DFT results

pentamolybdenum trisilicide (P63/mcm) was studied in DFT (r2SCAN), where its lowest plasmon energy ħω_pl equals 22.10 eV and its spectral extent of optical hyperbolicity equals 0.00 eV.
indium gallium zinc oxide (R3m) was studied in r²SCAN + spin-orbit coupling, where its Seebeck coefficient at zero doping and 900 K with 1/τ(E) ∝ DOS(E) equals -946 μV/K.
The 197Au Mössbauer spectrum of Au6GeBi2 (P-3m1) was studied in DFT (r2SCAN), where its Au Mössbauer ΔEQ equals -0.76 mm/s, its EFG Vzz (Au) equals -7.13 ×10²¹ V/m² and its asymmetry parameter η of the Au EFG tensor equals 0.25.
V_{As} in CaAs2O6 (P-31m) was studied in r²SCAN with HSE06 band edges, where its (+2/+1) double donor level above the valence band equals 0.60 eV and its (+1/0) donor level above the valence band equals 1.47 eV.
Within DFT (r2SCAN), LaNi2GeSb (P4/nmm) is found to have a rigidity modulus of 35.7 GPa, an E of 97.0 GPa, a Poisson's ratio ν of 0.36 and an elastic anisotropy index Aᵁ of 1.1.
Within r²SCAN+rVV10, copper nitrate (P-1) is found to have a vibrational free energy F_vib at T = 600 K of 6 meV per atom.
HgAu2Se2 (C2/m) was studied in r²SCAN+rVV10, where its EFG Vzz (Hg) equals -56.3 ×10²¹ V/m², its asymmetry parameter η of the Hg EFG tensor equals 0.25, its modulus of the mercury nuclear quadrupole coupling e²Qq/h equals 527 MHz, its highest-frequency Hg NQR line equals 266 MHz, its EFG Vzz (Au) equals -48.6 ×10²¹ V/m² and its asymmetry parameter η of the Au EFG tensor equals 0.11.
Within DFT (r2SCAN), Ti3NbC4 (Cmmm) is found to have a vibrational free energy F_vib at T = 600 K of -3 meV per atom.
Within DFT (r2SCAN), cerium phosphide (Cmmm) is found to have an energy above the convex hull of 384 meV per atom, an energy of cohesion of 5.06 eV per atom and a crystal density of 6.20 g cm⁻³. When CeP (Fm-3m) is measured, the density is 5.56 g/cm³ (X-ray).
La2AuZn3Ge4 (P-4m2) was studied in DFT (r2SCAN), where its EFG Vzz (Au) equals -10.3 ×10²¹ V/m² and its asymmetry parameter η of the Au EFG tensor equals 0.00.
CoSb3 (Im-3) (at 300 K) was studied in DFT (r2SCAN), where its median phonon MFP for thermal transport equals 200 nm, its median velocity of the phonons responsible for heat conduction equals 2.5 km s⁻¹ and its median phonon scattering time for heat-carrying modes equals 65 ps.
Within r²SCAN + spin-orbit coupling, LiCrGeO4 (Imma) is found to have a magnetocrystalline anisotropy coefficient of 0.067 MJ/m³ and a magnetic anisotropy energy (MAE) of 0.029 meV per magnetic atom.
Within hybrid DFT (HSE06), the P_{Ge}–Al_{Ge} complex in quartz-type germania is found to have a magnetic moment (q = +1) of 1 μ_B and a magnetic moment (q = 0) of 0 μ_B.
La2Pd4Pt2Ge (I4/mmm) was studied in DFT (r2SCAN), where its EFG Vzz (Pt) equals -18.7 ×10²¹ V/m² and its asymmetry parameter η of the Pt EFG tensor equals 0.00.
Within r²SCAN with HSE06 band edges, P_{Si} in ringwoodite (magnesium orthosilicate) (in the growth that favours it most) is found to have a formation energy with the Fermi level at midgap of 0.36 eV.
Within r²SCAN+rVV10, Li2HgGa2Cl6 (P-1) is found to have an asymmetry parameter η of the Li EFG tensor of 0.33, an EFG Vzz (Hg) of 9.04 ×10²¹ V/m² and an asymmetry parameter η of the Hg EFG tensor of 0.45.
Osmium-189 Mössbauer spectra of osmium tetrabromide (Pbca) was studied in r²SCAN+rVV10, where its Os Mössbauer quadrupole coupling constant e²qQ equals 18.60 mm/s, its EFG Vzz (Os) equals 26.1 ×10²¹ V/m² and its asymmetry parameter η of the Os EFG tensor equals 0.44.
Zr4PtGa (P4/mcc) was studied in DFT (r2SCAN), where its net spin moment equals 0.00 μB per atom.
Ca3RuO6 (R-3) was studied in hybrid DFT (HSE06), where its calculated bandgap energy equals 0.97 eV.
Within r²SCAN+U, RbFeIrO6 (C2) is found to have an EFG Vzz (Ir) of -20.2 ×10²¹ V/m², an asymmetry parameter η of the Ir EFG tensor of 0.91, a modulus of the iridium nuclear quadrupole coupling e²Qq/h of 399 MHz and a highest-frequency Ir NQR line of 226 MHz.
Within DFT (r2SCAN), the 193Ir Mössbauer spectrum of CrRh4IrGa2 (P4/mmm) is found to have an Ir Mössbauer ΔEQ of -1.70 mm/s, an EFG Vzz (Ir) of -11.0 ×10²¹ V/m² and an asymmetry parameter η of the Ir EFG tensor of 0.00.
Within r²SCAN + spin-orbit coupling, MnCuAu2 (P4/mmm) is found to have a Mn orbital magnetic moment (spin quantization axis along c) of 0.014 μ_B and a m_orb(Mn) for M ∥ a of -0.006 μ_B.
Within DFT (r2SCAN), SrAg2Au (R3m) is found to have a modulus of the gold nuclear quadrupole coupling e²Qq/h of 287 MHz and a highest-frequency Au NQR line of 144 MHz.
Within r²SCAN with hybrid band edges, the Ge–Sr0.9Hf0.1O1.1 interface (remark: a learned potential made the glass; this method failed its lab check) is found to have a ΔEc (insulator relative to the semiconductor) of 2.228 eV.
Iridium-193 Mössbauer spectra of Fe3Rh3Ir2 (Pmmm) was studied in DFT (r2SCAN), where its Ir Mössbauer ΔEQ equals 1.06 mm/s, its EFG Vzz (Ir) equals 6.13 ×10²¹ V/m² and its asymmetry parameter η of the Ir EFG tensor equals 0.88.
K3Fe2O4 (Fdd2) was studied in r²SCAN+U, where its per-axis rms displacement of K atoms from equilibrium at 0 K equals 0.060 angstrom, its per-axis rms displacement of Fe atoms from equilibrium at 0 K equals 0.043 angstrom and its per-axis rms displacement of O atoms from equilibrium at 0 K equals 0.064 angstrom.
Within DFT (r2SCAN), IrZnBi (I4/mmm) is found to have an EFG Vzz (Ir) of -15.9 ×10²¹ V/m², an asymmetry parameter η of the Ir EFG tensor of 0.00, a modulus of the iridium nuclear quadrupole coupling e²Qq/h of 314 MHz and a highest-frequency Ir NQR line of 157 MHz.
AgCu2NbSe4 (P-42m) was studied in HSE06 + spin-orbit coupling, where its intrinsic Seebeck coefficient along the a axis at 900 K equals 13 μV/K.
Within DFT (r2SCAN), V3PtC (R-3m) is found to have a density of states at the Fermi level with spin-orbit coupling of 0.37 per eV per atom and a cohesive energy Ec including the spin-orbit interaction of 5.88 eV per atom.
Within DFT (r2SCAN), Zr2Co2Si (Cmmm) is found to have an average spin moment per Co atom including induced moments of 0.56 μ_B.
Within r²SCAN + spin-orbit coupling, p-type carriers in ordered W0.5Mo0.5Se2 (P-3m1) (remark: The undoped crystal's own electrons and holes change the coefficient by 10 μV/K or more up to 10¹⁸ per cm³ at 900 K, and the second set's often at heavier doping and lower temperature too. Those values hang on the gap, and on giving electrons and holes the same relaxation time. r2SCAN usually makes a gap too narrow. HSE06 gives these bands a gap of 1.31 eV) is found to have a maximum power factor divided by relaxation time at room temperature of 5.6 ×10¹⁰ W/(m K² s), a maximum power factor divided by relaxation time at 600 K of 15 ×10¹⁰ W/(m K² s) and a maximum power factor divided by relaxation time at 900 K of 27 ×10¹⁰ W/(m K² s).
BaCoF4 (I4/mcm) was studied in hybrid DFT (HSE06), where its largest magnitude of the magnetisation integrated over one Co-centred atomic sphere equals 2.60 μ_B. When BaCoF4 (phase not stated) is measured, the ordered moment is 3.4 μB (for Co, 4.7 K, neutron diffraction).